Simulation summary

With GGA-PBEsol, we obtain for double perovskite Ca2LaNbO6 (+1% uniaxial strain along [001], other dimensions held) a calculated smallest direct gap of 3.519 eV.

With HSE, we obtain for Pt2NbGe2 in #139 a calculated band gap of 0.0 eV.

With HSE, we obtain for GaBPAs in #160 (+2.4% biaxial strain in the (0001) plane) a volume of 18 Å³ per atom.

Calculations on CsRb3Pb2Sn2 in #6 with PET-OMAD-S (machine-learned potential) yield a lowest optical phonon at the zone centre (negative if imaginary) of 29.68 cm⁻¹.